pristine GaN (10-10) facet, surface Ga atom (bonded to 3 N, and to O of the adsorbate; level with the adsorbate-free surface's top heavy atom; Ga-N 1.85 to 1.96 Å, Ga-adsorbate O 1.90 Å) beside reacted acetylacetone (enol) (split into C5H7O2 (on Ga) and H (on N)), coverage 1.01 per nm² | HSE06 ΔSCF on r²SCAN+rVV10 geometries (remark: its lab check passed, but had no case like this; its calibration, in a metal, may not carry over; other products may be lower) | Ga 2p3/2 core-level binding energy (CLBE, from the surface's pre-adsorption vacuum level, aligned to one measured peak) 1121.70 eV
pristine am-InGaZnO4 surface, surface Ga atom (bonded to 3 O, and to N of the adsorbate; 1.1 Å below the adsorbate-free surface's top heavy atom) beside reacted SiH3(NiPr2) (split into C6H16NSi (on Ga and O) and H (on Zn)), coverage 0.86 per nm² | HSE06 ΔSCF on r²SCAN+rVV10 geometries (remark: its lab check passed, but had no case like this; one small patch, and a learned potential made the glass; its calibration, in a metal, may not carry over; other products may be lower) | Ga 2p3/2 core-level binding energy (CLBE, from the surface's pre-adsorption vacuum level, aligned to one measured peak) 1124.16 eV